First-principles data

Task: estimate the r2SCAN result for Er5Au2Bi [I4/mcm].
Answer: width of hyperbolic range 0.00 eV and mean interband ε2 from 800 to 2500 nm 34

Task: estimate the r2SCAN result for Ti6GaSn [Pm-3].
Answer: unscreened plasma energy of free electrons 2.82 eV, lowest plasmon 16.63 eV, sunlight absorbed by an opaque piece 43 %, daylight through a 10 nm film 20 % and mean interband ε2 from 800 to 2500 nm 34

Task: estimate the r2SCAN result for Sc3Pt [Pnma, #62].
Answer: resistivity times mean free path along worst axis 32.1 ×10⁻¹⁶ Ω m²

Task: estimate the r2SCAN+rVV10 result for Ba4Se2BrCl [P2/m, #10].
Answer: colour CIELAB (L*) 24, colour CIELAB (a*) 42, colour CIELAB (b*) -1 and colour CIELAB (C*) 42